Computed values

We ran DFT (r2SCAN) on the bound S–vacancy pair, with the vacancy on the Ta site, in tantalum(IV) carbide (space group Fm-3m, No. 225) (S coordinated by 5 Ta and 6 C, host C displaced from the lattice sites) and found that its lowest of the three local vibrational mode energies of S (host atoms fixed) is 35 meV, its S vibrational energy ħω (middle of three modes, frozen host lattice) is 52 meV and its highest vibrational mode energy ħω of S (host atoms fixed) is 53 meV.

When interstitial S in Ru (space group P63/mmc) (most stable site, S next to 6 Ru) is calculated with DFT (r2SCAN), the lowest of the three local vibrational mode energies of S (host atoms fixed) is 53 meV, the S vibrational energy ħω (middle of three modes, frozen host lattice) is 62 meV and the highest vibrational mode energy ħω of S (host atoms fixed) is 62 meV.

We ran DFT (r2SCAN) on S diffusing interstitially in tungsten monocarbide (space group P-6m2, No. 187) (minimum-energy state with S replacing and expelling an C atom, at the highest saddle for diffusion within the (001) plane, 3 C and 2 W around S) and found that its lower vibrational energy ħω of S perpendicular to the migration path (host atoms fixed) is 55 meV and its higher vibrational energy ħω of S perpendicular to the migration path (host atoms fixed) is 65 meV.

We ran DFT (r2SCAN) on S migration by the interstitial mechanism in Ni2Al3 (space group P-3m1) (at rest S takes a site of Ni and pushes that atom out, at the highest saddle for diffusion within the (001) plane, S next to 5 Ni and 4 Al, host Al displaced off the lattice sites) and found that its lower vibrational energy ħω of S perpendicular to the migration path (host atoms fixed) is 23 meV and its higher vibrational energy ħω of S perpendicular to the migration path (host atoms fixed) is 32 meV.